With r2SCAN, we obtain for Zn3Hg5Se4Te4 [P3m1] (Cm order with 50% unlike pairs) a crystallographic density D_x of 7.031 g cm⁻³, a mean nearest-neighbour (NN) spacing of 2.592 Å, a lattice constant a of 8.773 Å and a lattice parameter c of 7.176 Å.
Calculations on Gd2Sn2O7 [C2/m, no. 12] with PBEsol yield a crystallographic density D_x of 6.106 g cm⁻³, a mean nearest-neighbour (NN) spacing of 2.015 Å, a lattice constant a of 6.902 Å, a unit cell dimension b of 9.766 Å, a lattice parameter c of 5.463 Å and a conventional-cell β of 101.3 deg.